Calculated properties

Sn2Si4C3Ge3 in P3m1, neutral Sn antisite on the Ge site (site 2 of 3), 36-atom cell, from the pure elements | PBE (remark: doubtful: it includes the strain energy of another functional's geometry) | defect formation enthalpy ΔHf: 1.31 eV
AlBNP in P-6m2, neutral B antisite on the P site, 48-atom cell, from the pure elements | r2SCAN+rVV10 (remark: doubtful: it includes the strain energy of another functional's geometry) | defect formation enthalpy ΔHf: 2.30 eV
rock-salt HfC in Fm-3m, neutral C interstitial, 32-atom cell, C-rich | PBEsol | defect formation enthalpy ΔHf: 3.90 eV
SrGa2Al2 in Imm2, neutral Ga vacancy (5-fold site), 25-atom cell, from the pure elements | PBEsol | defect formation enthalpy ΔHf: 1.19 eV